RaMn2N2 (Pnma) / r²SCAN / ΔEf -0.6 eV per atom
CsCeCl3 (Pnma) / r2SCAN+U / ΔEf -2.3 eV per atom
In3Pd4Ge (Im-3m, no. 229) / r²SCAN / ΔEf -0.4 eV per atom
NbTiAg2S4 (P6_3/mmc, no. 194) / r2SCAN+rVV10 / ΔEf -1.0 eV per atom
Pd6C (C2/m, no. 12) / r²SCAN / ΔEf 0.0 eV per atom
Pd4Nb3C3 (P-3, no. 147) / r²SCAN / ΔEf -0.2 eV per atom
Ga3Se4 (Pnnm) / r2SCAN+rVV10 / ΔEf -0.7 eV per atom
CuSrC (I4/mmm, no. 139) / r²SCAN / ΔEf 0.1 eV per atom
AuCu2AsS4 (I-42m, no. 121) / r2SCAN+rVV10 / ΔEf -0.2 eV per atom
Sc2MgTe4 (R-3m, no. 166) / r2SCAN+rVV10 / ΔEf -1.3 eV per atom
Ga2MgGeO6 (P2/c, no. 13) / r²SCAN / ΔEf -2.2 eV per atom
TlSbSeS (P2_1/m, no. 11) / vdW-DF3-opt2 / ΔEf -0.3 eV per atom
L12 trinickel silicide, no spin / r²SCAN / ΔEf -0.4 eV per atom; vs expt.: Ni3Si (L12, Pm-3m): formation enthalpy = -148.5 kJ/mol, or -0.3848 eV/atom
InPdF5 (P2_1, no. 4) / r²SCAN / ΔEf -2.2 eV per atom
Mn2Au2O5 (P2/m) / r2SCAN+U / ΔEf -1.2 eV per atom
ZnCdTe2 (I-42d, no. 122) / r2SCAN+rVV10 / ΔEf -0.5 eV per atom